## CaO5SiTc in #15
r2SCAN results
formation energy: -2.67 eV/atom

## barium aluminum protactinium oxide Ba2AlPaO6 in #225
r2SCAN results
volumetric mass density: 7.37 g/cm3
energy relative to competing phases: 12 meV per atom
crystal binding energy relative to isolated atoms: 6.59 eV/atom